Computed values

transition-state theory on rev-vdW-DF2//r2SCAN+rVV10 gives the reaction HfCl4 → HfCl3* + Cl* at a full inhibitor layer of aniline (bound by aniline → C6H6N* + ½ H2; 2.6 per nm²), less one molecule per cell, on pristine Mo(110) (1.54 nm² cell, gas at 10 Pa) (remark: not checked against measurements; with estimated vibrations) a Arrhenius activation energy of the reaction from the adsorbed state (250 °C) of 0.28 eV, a log10 of the rate constant of the reaction from the adsorbed state in s⁻¹ (250 °C) of 10.4, a log10 of the reverse rate constant in s⁻¹ (250 °C) of 10.0 and a log10 of the forward rate per site in s⁻¹, ignoring the reverse reaction (250 °C) of 4.1.
transition-state theory on optB88-vdW//r2SCAN+rVV10 predicts that the reaction Mo(C6H6)2 → Mo(C6H6)* + C6H6 at a full inhibitor layer of acetic acid (bound by AcOH + OH* → C2H3O2* + H2O; 5.4 per nm²), less one molecule per cell, on amorphous Al2O3 with 7.2 OH per nm² (1.11 nm² cell, gas at 10 Pa) (remark: not checked against measurements; a lower path may exist; an unconfirmed saddle; one patch of a glass that a learned potential made; the reference layer relaxed to a lower form; the slab has a lower form; with estimated vibrations) has a Arrhenius activation energy of the reaction from the adsorbed state (250 °C) of 1.63 eV and a log10 of the rate constant of the reaction from the adsorbed state in s⁻¹ (250 °C) of -4.0.
transition-state theory on rev-vdW-DF2//r2SCAN+rVV10 gives the reaction O-H* + HfCp2Me2 → O-Hf(C5H5)2Me* + CH4 (HfCp2Me2 = bis(cyclopentadienyl)dimethylhafnium) at a full inhibitor layer of (dimethylamino)trimethylsilane (bound by SiMe3(NMe2) + H* → SiC3H9* + C2H7N; 2.8 per nm²) on a-SiO2 (4.1 OH/nm²) (1.45 nm² cell, gas at 10 Pa) (remark: not checked against measurements; an upper limit; from a constrained structure, not a true saddle; one patch of a glass that a learned potential made; the slab has a lower form; the true top may be higher; with estimated vibrations) a Arrhenius activation energy of the reaction from the adsorbed state (250 °C) of 2.68 eV, a log10 of the rate constant of the reaction from the adsorbed state in s⁻¹ (250 °C) of -13.8 and a log10 of the reaction probability per collision (250 °C) of -27.9.
transition-state theory on rev-vdW-DF2//r2SCAN+rVV10 gives the reaction Ru(EtCp)2 → C14H17Ru* + H* (by C-H scission; Ru(EtCp)2 = bis(ethylcyclopentadienyl)ruthenium) at a full inhibitor layer of acetic acid (bound by AcOH → C2H3O2* + ½ H2; 7.6 per nm²) on pristine Ru(0001) (1.57 nm² cell, gas at 10 Pa) (remark: not checked against measurements; from a constrained structure, not a true saddle; the inhibitors move aside, over an unknown barrier; with estimated vibrations) a Arrhenius activation energy of the reaction from the adsorbed state (250 °C) of 3.50 eV, a log10 of the rate constant of the reaction from the adsorbed state in s⁻¹ (250 °C) of -20.9 and a log10 of the reaction probability per collision (250 °C) of -36.2.
transition-state theory on rev-vdW-DF2//r2SCAN+rVV10 gives the reaction Ru(EtCp)2 → C14H17Ru* + H* (by C-H scission; Ru(EtCp)2 = bis(ethylcyclopentadienyl)ruthenium) at a full inhibitor layer of 3-hexyne (bound by hexyne → C6H9* + ½ H2; 3.4 per nm²) on bare Co(0001) (1.47 nm² cell, gas at 10 Pa) (remark: not checked against measurements; a higher saddle may lie on the way; an unconfirmed saddle; with estimated vibrations) a Arrhenius activation energy of the reaction from the adsorbed state (250 °C) of 1.94 eV, a log10 of the rate constant of the reaction from the adsorbed state in s⁻¹ (250 °C) of -5.6, a log10 of the reverse rate constant in s⁻¹ (250 °C) of 10.2 and a log10 of the reaction probability per collision (250 °C) of -18.9.
transition-state theory on optB88-vdW//r2SCAN+rVV10 predicts that the reaction [C4H9S]* + WCl5 → Cl* + [C4H9S]WCl4 at a full inhibitor layer of butanethiol (bound by BuSH → C4H9S* + ½ H2; 5.6 per nm²), less one molecule per cell, on clean TiN(100) (1.78 nm² cell, gas at 10 Pa) (remark: not checked against measurements; from a constrained structure, not a true saddle; its electronic state is in doubt; the reference layer relaxed to a lower form; the top may be a constrained point on the way into the layer; with estimated vibrations) has a Arrhenius activation energy of the reaction from the adsorbed state (400 °C) of 1.08 eV and a log10 of the rate constant of the reaction from the adsorbed state in s⁻¹ (400 °C) of 4.1.
transition-state theory on r2SCAN+rVV10 gives the reaction N-H* + HfCp2Cl2 → N-Hf(C5H5)2Cl* + HCl (HfCp2Cl2 = dichlorobis(cyclopentadienyl)hafnium) at a full inhibitor layer of acetylacetone (enol) (bound by Hacac + NH2* → C5H7O2* + NH3; 3.4 per nm²), less one molecule per cell, on amorphous Si3N4 with surface densities of 4.3 NH2 and 4.3 NH per nm² (1.16 nm² cell, gas at 10 Pa) (remark: not checked against measurements; from a constrained structure, not a true saddle; its edge-sharing tetrahedra may be unusually reactive; one patch of a glass that a learned potential made; the products lie above the transition state; the slab has a lower form; with estimated vibrations) a Arrhenius activation energy of the reaction from the adsorbed state (250 °C) of 2.65 eV, a log10 of the prefactor of the reaction from the adsorbed state in s⁻¹ (250 °C) of 11.3, a log10 of the rate constant of the reaction from the adsorbed state in s⁻¹ (250 °C) of -14.2 and a log10 of the reaction probability per collision (250 °C) of -23.8.
transition-state theory on r2SCAN+rVV10 gives the reaction HfCp(NMe2)3 → Hf(C5H5)(NMe2)2* + NMe2* (HfCp(NMe2)3 = (cyclopentadienyl)tris(dimethylamido)hafnium) at a full inhibitor layer of butanethiol (bound by BuSH → C4H9S* + ½ H2; 6.1 per nm²) on pristine Cu(111) (1.48 nm² cell, gas at 10 Pa) (remark: not checked against measurements; a surface atom is drawn up, over an unknown barrier; from a constrained structure, not a true saddle; includes a rearrangement of the surface; the inhibitors move aside, over an unknown barrier; with estimated vibrations) a Arrhenius activation energy of the reaction from the adsorbed state (250 °C) of 3.21 eV, a log10 of the prefactor of the reaction from the adsorbed state in s⁻¹ (250 °C) of 9.8, a log10 of the rate constant of the reaction from the adsorbed state in s⁻¹ (250 °C) of -21.1 and a log10 of the reaction probability per collision (250 °C) of -36.7.
transition-state theory on HSE06-D3(BJ)//r2SCAN+rVV10 predicts that the reaction [C4H4N]* + HfCl4 → Cl* + [C4H4N]HfCl3 at a full inhibitor layer of pyrrole (bound by pyrrole + OH* → C4H4N* + H2O; 3.3 per nm²), less one molecule per cell, on a-HfO2 (6.7 OH/nm²) (1.19 nm² cell, gas at 10 Pa) (remark: not checked against measurements; from a constrained structure, not a true saddle; one patch of a glass that a learned potential made; the products lie above the transition state; with estimated vibrations) has a Arrhenius activation energy of the reaction from the adsorbed state (250 °C) of 1.47 eV, a log10 of the rate constant of the reaction from the adsorbed state in s⁻¹ (250 °C) of -1.0 and a log10 of the reaction probability per collision (250 °C) of 0.0.
transition-state theory on optB88-vdW//r2SCAN+rVV10 predicts that the reaction HfCp(NMe2)3 → C11H22HfN3* + H* (by C-H scission; HfCp(NMe2)3 = (cyclopentadienyl)tris(dimethylamido)hafnium) at a full inhibitor layer of 1,3-dimethylimidazol-2-ylidene (bound by IMe → C5H7N2* + ½ H2; 3.4 per nm²) on bare W(110) (1.48 nm² cell, gas at 10 Pa) (remark: not checked against measurements; an unconfirmed saddle; with estimated vibrations) has a Arrhenius activation energy of the reaction from the adsorbed state (250 °C) of 1.76 eV, a log10 of the rate constant of the reaction from the adsorbed state in s⁻¹ (250 °C) of -8.7 and a log10 of the reaction probability per collision (250 °C) of -19.2.
transition-state theory on r2SCAN+rVV10 predicts that the reaction O-H* + MoCl5 → O-MoCl4* + HCl at a full inhibitor layer of bis(dimethylamino)dimethylsilane (bound by SiMe2(NMe2)2 + H* → SiC4H12N* + C2H7N; 2.0 per nm²), less one molecule per cell, on a-TiO2 (4.1 OH/nm²) (1.46 nm² cell, gas at 10 Pa) (remark: not checked against measurements; one patch of a glass that a learned potential made; with estimated vibrations) has a Arrhenius activation energy of the reaction from the adsorbed state (400 °C) of 1.06 eV, a log10 of the prefactor of the reaction from the adsorbed state in s⁻¹ (400 °C) of 13.2, a log10 of the rate constant of the reaction from the adsorbed state in s⁻¹ (400 °C) of 5.2, a log10 of the reverse rate constant in s⁻¹ (400 °C) of 7.7 and a log10 of the reaction probability per collision (400 °C) of -1.0.
transition-state theory on HSE06-D3(BJ)//r2SCAN+rVV10 gives the reaction MoCl4* + H2 → MoHCl3* + HCl on wurtzite CoO(0001) with 5.7 bridging OH per nm² (a model of cobalt's native oxide), carrying the product of MoCl5 → MoCl4* + Cl* (1.40 nm² cell, gas at 10 Pa) (remark: not checked against measurements; a lower path may exist; a spin crossing wasn't calculated; the precursor's own reaction is doubtful) a Arrhenius activation energy of the reaction from the adsorbed state (250 °C) of 0.40 eV, a log10 of the rate constant of the reaction from the adsorbed state in s⁻¹ (250 °C) of 8.9 and a log10 of the reaction probability per collision (250 °C) of -7.8.